Computed values

Within HSE06 on r2SCAN geometries, an O atom (bonded to 1 In and 3 Zn; 3.33 Å from the defect) at an O vacancy holding one H (charge -1; as H on metal; the missing O was bonded to 1 In and 3 Zn; nearest metals Zn at 1.5 Å, Zn at 2.0 Å, Zn at 2.1 Å, In at 2.1 Å and In at 3.5 Å) in amorphous In-Zn-O with In:Zn = 1:3 (remark: such values missed their lab check; a learned potential made the glass; it may ionize in a larger cell; metals trap two of the electrons, and in HSE06 such forms are almost never as stable as charge +1; the sign means little, as η is near 1) is found to have a ¹⁷O quadrupolar coupling constant C_Q of 2.96 MHz.
An O atom (bonded to 3 In and 1 Zn; 2.66 Å from the defect) at an O vacancy holding two H (charge 0; as two H on metals; the missing O was bonded to 1 In and 3 Zn; nearest metals Zn at 2.0 Å, Zn at 2.1 Å, In at 2.4 Å, Zn at 2.6 Å and Zn at 2.6 Å) in amorphous In-Zn-O with In:Zn = 1:5 was studied in r2SCAN (remark: such values missed their lab check; a learned potential made the glass), where its ¹⁷O quadrupolar coupling constant C_Q equals 2.91 MHz and its asymmetry parameter η of the electric field gradient tensor equals 0.47.
An O atom (bonded to 1 In and 2 Ga; 3.53 Å from the defect) at an O vacancy (charge 0; the missing O was bonded to 1 Ga and 3 Zn; nearest metals Zn at 1.5 Å, Zn at 1.6 Å, Zn at 1.6 Å, Ga at 2.7 Å and In at 3.5 Å) in amorphous indium gallium zinc oxide with an atomic ratio of In:Ga:Zn = 1:2:1 was studied in LAK on r2SCAN geometries (remark: such values missed their lab check; a learned potential made the glass), where its ¹⁷O quadrupolar coupling constant C_Q equals 5.82 MHz.
Within r2SCAN, an O atom (bonded to 1 Ga and 2 Zn; 3.78 Å from the defect) at an O vacancy (charge +2; the missing O was bonded to 1 Ga and 3 Zn; nearest metals Ga at 2.1 Å, Zn at 2.2 Å, Zn at 2.4 Å, Zn at 3.1 Å and Zn at 3.1 Å) in amorphous Ga-Zn-O with Ga:Zn = 1:2 (remark: such values missed their lab check; a learned potential made the glass; the sign means little, as η is near 1) is found to have a ¹⁷O quadrupolar coupling constant C_Q of -4.73 MHz and an asymmetry parameter η of the electric field gradient tensor of 0.97.
An O atom (bonded to 1 In and 3 Zn at 2.00 to 2.10 Å) in amorphous indium gallium zinc oxide with an atomic ratio of In:Ga:Zn = 5:1:6 (quenched sample no. 1, free of defects) was studied in LAK on r2SCAN geometries (remark: such values missed their lab check; a learned potential made the glass), where its ¹⁷O quadrupolar coupling constant C_Q equals 2.62 MHz.
Within HSE06 on r2SCAN geometries, an O atom (bonded to 1 In, 1 Ga and 1 Zn; 2.73 Å from the defect) at interstitial H (charge -1; as H on metal; nearest metals Zn at 1.6 Å, In at 2.0 Å, Zn at 2.5 Å, Zn at 2.5 Å and Ga at 3.0 Å) in amorphous InGaZnO4 (remark: such values missed their lab check; a learned potential made the glass; usually not the lowest form at this charge; the sign means little, as η is near 1) is found to have a ¹⁷O quadrupolar coupling constant C_Q of -4.75 MHz.
Within HSE06 on r2SCAN geometries, an O atom (bonded to 1 Ga and 3 Zn; 3.36 Å from the defect) at an O vacancy holding one H (charge +1; as H on metal; the missing O was bonded to 3 In; nearest metals In at 2.1 Å, In at 2.2 Å, In at 2.6 Å, Zn at 3.3 Å and Zn at 3.5 Å) in amorphous indium gallium zinc oxide with an atomic ratio of In:Ga:Zn = 3:1:2 (remark: such values missed their lab check; a learned potential made the glass) is found to have a ¹⁷O quadrupolar coupling constant C_Q of -3.46 MHz.
Within LAK on r2SCAN geometries, an O atom (bonded to 2 In and 2 Zn; 2.76 Å from the defect) at interstitial H (charge -1; as H on metal; nearest metals In at 1.8 Å, Zn at 2.3 Å, In at 2.8 Å, Zn at 3.0 Å and Zn at 3.1 Å) in amorphous indium gallium zinc oxide with an atomic ratio of In:Ga:Zn = 4:2:3 (remark: such values missed their lab check; a learned potential made the glass; usually not the lowest form at this charge) is found to have a ¹⁷O quadrupolar coupling constant C_Q of 2.56 MHz.
An O atom (bonded to 4 In at 2.15 to 2.27 Å) in amorphous In2O3 (defect-free, quenched sample 3) was studied in LAK on r2SCAN geometries (remark: such values missed their lab check; a learned potential made the glass), where its ¹⁷O quadrupolar coupling constant C_Q equals -1.64 MHz.
Within r2SCAN, an O atom (bonded to 2 In and 2 Zn; 3.08 Å from the defect) at an O vacancy (charge 0; the missing O was bonded to 3 In and 1 Ga; nearest metals Ga at 1.8 Å, In at 2.0 Å, In at 2.4 Å, In at 2.5 Å and Ga at 3.5 Å) in amorphous indium gallium zinc oxide with an atomic ratio of In:Ga:Zn = 2:1:2 (remark: such values missed their lab check; a learned potential made the glass) is found to have a ¹⁷O quadrupolar coupling constant C_Q of 2.05 MHz and an asymmetry parameter η of the electric field gradient tensor of 0.14.
Within HSE06 on r2SCAN geometries, an O atom (bonded to 2 In and 1 Ga at 1.83 to 2.16 Å) (the higher in coupling of 2 such) in amorphous indium gallium zinc oxide with an atomic ratio of In:Ga:Zn = 2:1:1 (quenched sample no. 5, free of defects) (remark: such values missed their lab check; a learned potential made the glass) is found to have a ¹⁷O quadrupolar coupling constant C_Q of 5.65 MHz.
An O atom (bonded to 3 In at 2.11 to 2.18 Å) in amorphous In-Zn-O with In:Zn = 5:1 (quenched sample no. 1, free of defects) was studied in HSE06 on r2SCAN geometries (remark: such values missed their lab check; a learned potential made the glass), where its ¹⁷O quadrupolar coupling constant C_Q equals 4.57 MHz.
An O atom (bonded to 2 Ga and 2 Zn; 3.46 Å from the defect) at an O vacancy (charge +2; the missing O was bonded to 1 Ga and 2 Zn; nearest metals Zn at 2.0 Å, Ga at 2.0 Å, Zn at 2.5 Å, Zn at 3.2 Å and Ga at 3.2 Å) in amorphous Ga-Zn oxide (Ga:Zn = 1:5) was studied in HSE06 on r2SCAN geometries (remark: such values missed their lab check; a learned potential made the glass), where its ¹⁷O quadrupolar coupling constant C_Q equals -2.30 MHz.
An O atom (bonded to 3 In; 3.27 Å from the defect) at interstitial H (charge -1; as H on metal; nearest metals In at 2.0 Å, In at 2.1 Å, In at 2.3 Å, Zn at 2.8 Å and Ga at 3.4 Å) in amorphous In-Ga-Zn oxide (In:Ga:Zn = 5:1:3) was studied in HSE06 on r2SCAN geometries (remark: such values missed their lab check; a learned potential made the glass; usually not the lowest form at this charge), where its ¹⁷O quadrupolar coupling constant C_Q equals 5.13 MHz.
An O atom (bonded to 1 Ga and 3 Zn at 1.90 to 2.15 Å) in amorphous indium gallium zinc oxide with an atomic ratio of In:Ga:Zn = 1:1:4 (quenched sample no. 4, free of defects) was studied in r2SCAN with semicore states (remark: such values missed their lab check; a learned potential made the glass), where its ¹⁷O quadrupolar coupling constant C_Q equals -2.84 MHz.
An O atom (bonded to 2 Ga and 1 Zn; 3.50 Å from the defect) at an O vacancy (charge +2; the missing O was bonded to 3 Ga; nearest metals Ga at 2.3 Å, Ga at 2.3 Å, Ga at 2.6 Å, Ga at 2.8 Å and Ga at 3.5 Å) in amorphous Ga-Zn oxide (Ga:Zn = 5:1) was studied in r2SCAN (remark: such values missed their lab check; a learned potential made the glass), where its ¹⁷O quadrupolar coupling constant C_Q equals 5.81 MHz and its asymmetry parameter η of the electric field gradient tensor equals 0.13.
Within LAK on r2SCAN geometries, an O atom (bonded to 3 Ga; 3.98 Å from the defect) at interstitial H (charge -1; as H on metal; nearest metals Ga at 1.5 Å, Ga at 2.5 Å, In at 2.5 Å, Ga at 3.0 Å and Ga at 3.2 Å) in amorphous In-Ga-O with In:Ga = 1:5 (remark: such values missed their lab check; a learned potential made the glass; usually not the lowest form at this charge; includes a lasting rearrangement of the glass) is found to have a ¹⁷O quadrupolar coupling constant C_Q of 6.04 MHz.
Within r2SCAN, an O atom (bonded to 3 Ga; 3.80 Å from the defect) at an O vacancy (charge 0; the missing O was bonded to 3 Ga; nearest metals Ga at 1.2 Å, Ga at 1.9 Å, Ga at 2.5 Å, Ga at 3.3 Å and Ga at 3.4 Å) in amorphous Ga2O3 (remark: such values missed their lab check; a learned potential made the glass; includes a lasting rearrangement of the glass) is found to have a ¹⁷O quadrupolar coupling constant C_Q of 3.54 MHz and an asymmetry parameter η of the electric field gradient tensor of 0.71.
Within LAK on r2SCAN geometries, an O atom (bonded to 1 In, 1 Ga and 1 Zn; to 1 In, 1 Ga and 2 Zn without the defect; 3.62 Å from the defect) at interstitial H (charge -1; as a hydroxyl; nearest metals Ga at 2.3 Å, Zn at 2.4 Å, Zn at 2.5 Å, Zn at 2.5 Å and In at 3.1 Å) in amorphous indium gallium zinc oxide with an atomic ratio of In:Ga:Zn = 1:1:2 (remark: such values missed their lab check; a learned potential made the glass; it may ionize in a larger cell; metals trap two of the electrons, and in HSE06 such forms are almost never as stable as charge +1) is found to have a ¹⁷O quadrupolar coupling constant C_Q of 4.17 MHz.
An O atom (bonded to 3 In; 1.61 Å from the defect) at interstitial H (charge -1; as a hydroxyl; nearest metals In at 2.6 Å, In at 2.6 Å, In at 2.8 Å, In at 2.9 Å and In at 3.0 Å) in amorphous indium gallium zinc oxide with an atomic ratio of In:Ga:Zn = 10:1:1 was studied in LAK on r2SCAN geometries (remark: such values missed their lab check; a learned potential made the glass; it may ionize in a larger cell; metals trap two of the electrons, and in HSE06 such forms are almost never as stable as charge +1; includes a lasting rearrangement of the glass), where its ¹⁷O quadrupolar coupling constant C_Q equals 2.44 MHz.
Within HSE06 on r2SCAN geometries, an O atom (bonded to 3 In; to 3 In and 1 Zn without the defect; 2.56 Å from the defect) at an O vacancy (charge +2; the missing O was bonded to 3 In and 1 Zn; nearest metals In at 2.3 Å, In at 2.4 Å, In at 2.4 Å, Zn at 2.7 Å and Ga at 3.6 Å) in amorphous In-Ga-Zn oxide (In:Ga:Zn = 4:1:1) (remark: such values missed their lab check; a learned potential made the glass; includes a lasting rearrangement of the glass) is found to have a ¹⁷O quadrupolar coupling constant C_Q of 5.73 MHz.
An O atom (bonded to 1 In and 2 Ga; 3.83 Å from the defect) at interstitial H (charge +1; as a hydroxyl; nearest metals In at 2.7 Å, In at 2.7 Å, Ga at 2.8 Å, In at 2.8 Å and In at 2.9 Å) in amorphous In-Ga-O with In:Ga = 1:1 was studied in r2SCAN (remark: such values missed their lab check; a learned potential made the glass; includes a lasting rearrangement of the glass), where its ¹⁷O quadrupolar coupling constant C_Q equals 5.00 MHz and its asymmetry parameter η of the electric field gradient tensor equals 0.42.
Within LAK on r2SCAN geometries, an O atom (bonded to 3 In and 1 Ga at 1.82 to 2.49 Å) in amorphous In-Ga-O with In:Ga = 1:2 (quenched sample no. 1, free of defects) (remark: such values missed their lab check; a learned potential made the glass) is found to have a ¹⁷O quadrupolar coupling constant C_Q of -1.43 MHz.
An O atom (bonded to 2 In and 2 Zn; 2.69 Å from the defect) at interstitial H (charge +1; as a hydroxyl; nearest metals Zn at 2.5 Å, Zn at 2.5 Å, In at 2.8 Å, In at 2.9 Å and In at 3.1 Å) in amorphous In-Zn-O with In:Zn = 1:1 was studied in LAK on r2SCAN geometries (remark: such values missed their lab check; a learned potential made the glass), where its ¹⁷O quadrupolar coupling constant C_Q equals 3.37 MHz.
An O atom (bonded to 2 In and 1 Ga; 3.04 Å from the defect) at an O vacancy (charge +2; the missing O was bonded to 3 In and 1 Ga; nearest metals In at 2.1 Å, Ga at 2.1 Å, In at 2.4 Å, In at 2.7 Å and Ga at 3.1 Å) in amorphous In-Ga-O with In:Ga = 2:1 was studied in LAK on r2SCAN geometries (remark: such values missed their lab check; a learned potential made the glass), where its ¹⁷O quadrupolar coupling constant C_Q equals 4.02 MHz.
An O atom (bonded to 1 In and 2 Ga at 1.88 to 2.19 Å) in amorphous In-Ga-Zn oxide (In:Ga:Zn = 2:2:1) (defect-free, quenched sample 6) was studied in r2SCAN (remark: such values missed their lab check; a learned potential made the glass), where its ¹⁷O quadrupolar coupling constant C_Q equals 3.54 MHz and its asymmetry parameter η of the electric field gradient tensor equals 0.22.
Within HSE06 on r2SCAN geometries, an O atom (bonded to 2 In and 1 Zn; 2.99 Å from the defect) at an O vacancy holding two H (charge 0; as two H on metals; the missing O was bonded to 1 Ga and 3 Zn; nearest metals Zn at 2.0 Å, Zn at 2.1 Å, Ga at 2.6 Å, Zn at 2.8 Å and Zn at 3.3 Å) in amorphous indium gallium zinc oxide with an atomic ratio of In:Ga:Zn = 1:3:6 (remark: such values missed their lab check; a learned potential made the glass) is found to have a ¹⁷O quadrupolar coupling constant C_Q of 5.52 MHz.
Within r2SCAN, an O atom (bonded to 2 In and 2 Zn; to 2 In and 1 Zn without the defect; 3.75 Å from the defect) at interstitial H (charge -1; as a hydroxyl; nearest metals Zn at 2.6 Å, In at 2.7 Å, In at 2.8 Å, Zn at 2.9 Å and In at 3.1 Å) in amorphous In-Zn-O with In:Zn = 2:1 (remark: such values missed their lab check; a learned potential made the glass; it may ionize in a larger cell; metals trap two of the electrons, and in HSE06 such forms are almost never as stable as charge +1) is found to have a ¹⁷O quadrupolar coupling constant C_Q of -2.04 MHz and an asymmetry parameter η of the electric field gradient tensor of 0.18.